{"compound": "bare Cu(111)", "system": "surface Cu atom (bonded to 9 Cu, and to N and 2 Si of the adsorbate; level with the adsorbate-free surface's top heavy atom) beside intact adsorbed trisilylamine, coverage 1.14 per nm²", "method": "PBEsol ΔSCF on r2SCAN+rVV10 geometries", "remark": "its lab check passed, but had no case like this", "core-level Cu 2p3/2 binding energy (from the Fermi level, calibrated to one measured line) [eV]": 932.82, "core-level Cu 2p3/2 binding-energy shift (relative to the substrate's own line) [eV]": 0.01}